DFT results

1. TiV2ZnC2 in P-6m2, hexagonal, He(i) defect: r²SCAN He binding energy (one added atom) -1.57 eV, relaxation volume Ω_rel of an interstitial helium atom 4.9 Å3, change in total magnetization of the cell upon insertion of one He atom 0.00 μB